Computed values

| formula | system | functional | remark | shortest Pt–Pt bond length [Å] | length of the longest platinum–platinum bond [Å] | length of the Pt-Si bond to the adsorbed species [Å] |
|---|---|---|---|---|---|---|
| adsorbate-free Pt(111) | surface Pt atom (bonded to 9 Pt, and to Si of the adsorbate; 0.1 Å above the adsorbate-free surface's top heavy atom; one of 2 alike) beside the adsorbed product of the step SiH2Cl* → SiH2* + Cl* (earlier: SiH2Cl2 dissociates at its bond to Cl), surface coverage 0.94 nm⁻² | r²SCAN+rVV10 | the program warned about the relaxation's electronic state; the product may have lower forms | 2.70 | 2.90 | 2.31 |